DFT results

Crystal	System	Theory	Remark	Outward z-displacement of Ga(NH2) at time 144.14 fs [angstrom]	Outward z-displacement of Ga(NH2) at time 202.39 fs [angstrom]	Outward z-displacement of Ga(NH2) at time 263.3 fs [angstrom]
GaN(10-10) slab whose top Ga atoms each carry one NH2 and whose top N atoms each carry one H	recoil ejection of Ga(NH2) from the surface, kick along the outward normal to the group Ga(NH2) as a whole, which has 3 Ga-N bonds to the surface and whose Ga lies 2.47 Å below the highest atom, 0.99 nm² cell at 0 K, one trajectory after a recoil of 12.65 eV	r²SCAN molecular dynamics	may be off, as the trajectory didn't conserve energy well	3.50	4.00	4.50